Sc-Pd-Ga compound Sc2Pd3Ga (P-3m1), (11-20) surface plane / r2SCAN meta-GGA / γ_surf: 1.2 J/m2